Simulation summary

Al₁₁RuY (No. 2), neutral antisite Y on the Al sublattice (Y(Al)) (next to 10 Al), 26-atom cell
functional: DFT-PBEsol
density of states within about 0.4 eV of the Fermi level: 0.434 states/eV per atom

Cr₃C₂ (chrome carbide) (No. 63)
functional: vdW-DF-cx
density of states within about 0.4 eV of the Fermi level: 0.783 states/eV per atom

InSn₂AgTe₄ (No. 10), neutral Ag self-interstitial (Agᵢ), 32-atom cell
functional: DFT-PBEsol
density of states within about 0.4 eV of the Fermi level: 0.363 states/eV per atom

Nb₄LaLi₃O₁₂ (No. 204), Li-site Zn (Zn(Li)), 1 in 6
functional: DFT-r2SCAN
density of states within about 0.4 eV of the Fermi level: 0.239 states/eV per atom